{"formula": "Mo", "sg": "Im-3m", "case": "Ta on Mo's site at the ⟨100⟩ edge dislocation, Burgers vector ⟨100⟩, line along ⟨011⟩, glide plane (011), one defect per 8.9 Å of line", "xc": "PBEsol", "shortest interatomic distance to Ta in the bulk crystal [angstrom]": 2.73, "Lowdin charge of Ta, bulk [e]": 0.03}